First-principles data

| compound | case | functional | remark | result |
|---|---|---|---|---|
| amorphous mixed oxide of indium, gallium and zinc in the atomic proportions 1:1:4 | Zn atom (bonded to 3 O and 1 H; to 4 O without the defect; 1.56 Å from the defect) at an O vacancy holding one H (charge -1; as H on metal; the missing O was bonded to 1 In and 3 Zn; nearest metals Zn at 1.6 Å, Zn at 1.8 Å, In at 2.0 Å, Zn at 2.1 Å and Zn at 3.5 Å) | r2SCAN | such values missed their lab check; a learned potential made the glass; it may ionize in a larger cell; metals trap two of the electrons, and in HSE06 such forms are almost never as stable as charge +1 | ⁶⁷Zn quadrupolar coupling constant C_Q 24.1 MHz; asymmetry parameter η of the electric field gradient tensor 0.62 |
| amorphous mixed oxide of indium, gallium and zinc in the atomic proportions 1:3:6 | Zn atom (neighbours O at 1.95, 2.03, 2.09, 2.09 and 2.21 Å; nearest metal Zn at 2.67 Å; 2.82 Å from the defect) at interstitial H (charge +1; as a hydroxyl; nearest metals Zn at 2.4 Å, Zn at 2.5 Å, Zn at 2.6 Å, Zn at 2.8 Å and Zn at 2.9 Å) | r2SCAN | such values missed their lab check; a learned potential made the glass; includes a lasting rearrangement of the glass | ⁶⁷Zn quadrupolar coupling constant C_Q 2.5 MHz; asymmetry parameter η of the electric field gradient tensor 0.65 |
| reduced-density amorphous InGaZnO4 (ρ = 5.24 g cm⁻³) | Zn atom (bonded to 4 O; 3.97 Å from the defect) at an O vacancy (charge 0; the missing O was bonded to 2 In and 1 Ga; nearest metals In at 1.7 Å, In at 1.8 Å, Ga at 2.2 Å, Ga at 2.9 Å and In at 3.4 Å) | LAK on r2SCAN geometries | such values missed their lab check; a learned potential made the glass | ⁶⁷Zn quadrupolar coupling constant C_Q 31.5 MHz |
| a-Ga-Zn-O (cation ratio Ga:Zn = 1:2) | Zn atom (bonded to 4 O; 2.91 Å from the defect) at an O vacancy holding one H (charge -1; as H on metal; the missing O was bonded to 2 Ga and 2 Zn; nearest metals Ga at 1.8 Å, Zn at 2.6 Å, Zn at 2.8 Å, Zn at 3.3 Å and Zn at 3.4 Å) | r2SCAN | such values missed their lab check; a learned potential made the glass; metals trap two of the electrons, and in HSE06 such forms are almost never as stable as charge +1; includes a lasting rearrangement of the glass | ⁶⁷Zn quadrupolar coupling constant C_Q 22.2 MHz; asymmetry parameter η of the electric field gradient tensor 0.55 |
| a-In-Zn-O (cation ratio In:Zn = 1:3) | Zn atom (neighbours O at 1.89, 1.92, 2.05 and 2.32 Å; nearest metal Zn at 2.83 Å; 2.7 Å from the defect) at an O vacancy (charge +2; the missing O was bonded to 1 In and 3 Zn; nearest metals Zn at 1.9 Å, In at 2.6 Å, Zn at 2.7 Å, Zn at 2.7 Å and Zn at 3.1 Å) | HSE06 on r2SCAN geometries | such values missed their lab check; a learned potential made the glass; the sign means little, as η is near 1 | ⁶⁷Zn quadrupolar coupling constant C_Q -31.0 MHz; asymmetry parameter η of the electric field gradient tensor 0.93 |
| amorphous Ga-Zn oxide (Ga:Zn = 1:1) | Zn atom (bonded to 4 O; 2.57 Å from the defect) at interstitial H (charge +1; as a hydroxyl; nearest metals Ga at 2.4 Å, Ga at 2.6 Å, Zn at 2.6 Å, Zn at 2.6 Å and Zn at 2.6 Å) | LAK on r2SCAN geometries | such values missed their lab check; a learned potential made the glass; includes a lasting rearrangement of the glass | ⁶⁷Zn quadrupolar coupling constant C_Q 30.6 MHz |
| amorphous mixed oxide of indium, gallium and zinc in the atomic proportions 1:4:1 | Zn atom (bonded to 5 O; 3.83 Å from the defect) at an O vacancy holding two H (charge 0; as two H on metals; the missing O was bonded to 3 Ga; nearest metals Ga at 1.8 Å, Ga at 2.0 Å, Ga at 2.4 Å, Ga at 2.8 Å and Zn at 3.2 Å) | HSE06 on r2SCAN geometries | such values missed their lab check; a learned potential made the glass | ⁶⁷Zn quadrupolar coupling constant C_Q -8.5 MHz |
| amorphous mixed oxide of indium, gallium and zinc in the atomic proportions 5:1:3 | Zn atom (bonded to 4 O; 2.80 Å from the defect) at interstitial H (charge -1; as H on metal; nearest metals In at 1.8 Å, Ga at 2.0 Å, Ga at 2.6 Å, Zn at 2.8 Å and In at 3.4 Å) | r2SCAN | such values missed their lab check; a learned potential made the glass; usually not the lowest form at this charge | ⁶⁷Zn quadrupolar coupling constant C_Q 32.9 MHz; asymmetry parameter η of the electric field gradient tensor 0.40 |
| a-Ga-Zn-O (cation ratio Ga:Zn = 1:5) | Zn atom (bonded to 3 O; 3.61 Å from the defect) at interstitial H (charge -1; as H on metal; nearest metals Zn at 1.6 Å, Zn at 1.7 Å, Zn at 3.2 Å, Zn at 3.2 Å and Zn at 3.2 Å) | LAK on r2SCAN geometries | such values missed their lab check; a learned potential made the glass; usually not the lowest form at this charge | ⁶⁷Zn quadrupolar coupling constant C_Q 56.7 MHz |
| amorphous In-Ga-Zn oxide (In:Ga:Zn = 1:1:2) | Zn atom (bonded to 5 O; 3.99 Å from the defect) at interstitial H (charge -1; as a hydroxyl; nearest metals Zn at 2.6 Å, Zn at 2.6 Å, Ga at 2.6 Å, Ga at 2.6 Å and In at 2.9 Å) | HSE06 on r2SCAN geometries | such values missed their lab check; a learned potential made the glass; metals trap two of the electrons, and in HSE06 such forms are almost never as stable as charge +1; includes a lasting rearrangement of the glass | ⁶⁷Zn quadrupolar coupling constant C_Q 23.1 MHz |
| amorphous mixed oxide of indium, gallium and zinc in the atomic proportions 5:1:6 | Zn atom (bonded to 4 O at 1.96 to 2.02 Å), defect-free, melt-quenched sample 2 | r2SCAN with semicore states | such values missed their lab check; a learned potential made the glass; the sign means little, as η is near 1 | ⁶⁷Zn quadrupolar coupling constant C_Q 18.9 MHz |
| a-In-Zn-O (cation ratio In:Zn = 1:5) | Zn atom (bonded to 4 O at 1.94 to 2.08 Å), defect-free, melt-quenched sample 1 | r2SCAN | such values missed their lab check; a learned potential made the glass | ⁶⁷Zn quadrupolar coupling constant C_Q -17.9 MHz; asymmetry parameter η of the electric field gradient tensor 0.61 |
| amorphous mixed oxide of indium, gallium and zinc in the atomic proportions 2:1:2 | Zn atom (bonded to 4 O; 3.74 Å from the defect) at an O vacancy holding one H (charge +1; as H on metal; the missing O was bonded to 1 In, 1 Ga and 1 Zn; nearest metals Ga at 1.6 Å, Zn at 2.0 Å, In at 2.4 Å, Zn at 3.5 Å and Zn at 3.7 Å) | HSE06 on r2SCAN geometries | such values missed their lab check; a learned potential made the glass | ⁶⁷Zn quadrupolar coupling constant C_Q -22.6 MHz |
| amorphous In-Ga-Zn oxide (In:Ga:Zn = 2:1:1) | Zn atom (bonded to 4 O; 3.96 Å from the defect) at interstitial H (charge +1; as a hydroxyl; nearest metals In at 2.6 Å, Ga at 2.6 Å, In at 2.6 Å, Ga at 2.6 Å and In at 2.9 Å) | LAK on r2SCAN geometries | such values missed their lab check; a learned potential made the glass; includes a lasting rearrangement of the glass | ⁶⁷Zn quadrupolar coupling constant C_Q 29.4 MHz |
| amorphous mixed oxide of indium, gallium and zinc in the atomic proportions 3:1:1 | Zn atom (bonded to 5 O; 2.28 Å from the defect) at interstitial H (charge -1; as a hydroxyl; nearest metals Zn at 2.3 Å, Zn at 2.4 Å, Ga at 2.5 Å, Ga at 2.6 Å and In at 2.6 Å) | r2SCAN | such values missed their lab check; a learned potential made the glass; it may ionize in a larger cell; metals trap two of the electrons, and in HSE06 such forms are almost never as stable as charge +1 | ⁶⁷Zn quadrupolar coupling constant C_Q -13.7 MHz; asymmetry parameter η of the electric field gradient tensor 0.63 |
| a-In-Zn-O (cation ratio In:Zn = 2:1) | Zn atom (bonded to 4 O at 1.91 to 2.12 Å), defect-free, melt-quenched sample 1 | HSE06 on r2SCAN geometries | such values missed their lab check; a learned potential made the glass | ⁶⁷Zn quadrupolar coupling constant C_Q 21.6 MHz |
| a-In-Zn-O (cation ratio In:Zn = 1:1) | Zn atom (bonded to 4 O at 1.93 to 2.06 Å), defect-free, melt-quenched sample 3 | r2SCAN with semicore states | such values missed their lab check; a learned potential made the glass | ⁶⁷Zn quadrupolar coupling constant C_Q -15.3 MHz |
| amorphous In-Ga-Zn oxide (In:Ga:Zn = 1:3:2) | Zn atom (neighbours O at 1.92, 1.97 and 2.31 Å; H at 1.57 Å; nearest metal Zn at 2.93 Å; 1.57 Å from the defect) at an O vacancy holding one H (charge -1; as H on metal; the missing O was bonded to 1 In, 1 Ga and 1 Zn; nearest metals Zn at 1.8 Å, In at 2.3 Å, Ga at 2.8 Å, Zn at 3.2 Å and Ga at 3.5 Å) | HSE06 on r2SCAN geometries | such values missed their lab check; a learned potential made the glass; metals trap two of the electrons, and in HSE06 such forms are almost never as stable as charge +1; includes a lasting rearrangement of the glass | ⁶⁷Zn quadrupolar coupling constant C_Q 40.5 MHz; asymmetry parameter η of the electric field gradient tensor 0.65 |
| amorphous mixed oxide of indium, gallium and zinc in the atomic proportions 3:2:1 | Zn atom (bonded to 4 O at 1.94 to 2.14 Å), defect-free, melt-quenched sample 1 | r2SCAN with semicore states | such values missed their lab check; a learned potential made the glass | ⁶⁷Zn quadrupolar coupling constant C_Q 32.1 MHz |
| amorphous mixed oxide of indium, gallium and zinc in the atomic proportions 4:1:1 | Zn atom (bonded to 4 O; to 5 O without the defect; 3.42 Å from the defect) at interstitial H (charge -1; as a hydroxyl; nearest metals Zn at 2.5 Å, In at 2.8 Å, In at 2.8 Å, Ga at 3.0 Å and Ga at 3.1 Å) | LAK on r2SCAN geometries | such values missed their lab check; a learned potential made the glass; it may ionize in a larger cell; metals trap two of the electrons, and in HSE06 such forms are almost never as stable as charge +1 | ⁶⁷Zn quadrupolar coupling constant C_Q -28.0 MHz |
| amorphous mixed oxide of indium, gallium and zinc in the atomic proportions 3:1:2 | Zn atom (bonded to 5 O; 2.27 Å from the defect) at interstitial H (charge -1; as a hydroxyl; nearest metals Zn at 2.3 Å, In at 2.4 Å, In at 2.7 Å, In at 2.8 Å and In at 3.0 Å) | LAK on r2SCAN geometries | such values missed their lab check; a learned potential made the glass; metals trap two of the electrons, and in HSE06 such forms are almost never as stable as charge +1; includes a lasting rearrangement of the glass | ⁶⁷Zn quadrupolar coupling constant C_Q 16.2 MHz |
| a-In-Zn-O (cation ratio In:Zn = 1:2) | Zn atom (bonded to 4 O; 2.91 Å from the defect) at an O vacancy holding two H (charge +2; as one H on metal and a hydroxyl; the missing O was bonded to 2 In and 2 Zn; nearest metals Zn at 2.0 Å, In at 2.1 Å, In at 2.6 Å, Zn at 3.0 Å and Zn at 3.0 Å) | LAK on r2SCAN geometries | such values missed their lab check; a learned potential made the glass | ⁶⁷Zn quadrupolar coupling constant C_Q 26.2 MHz |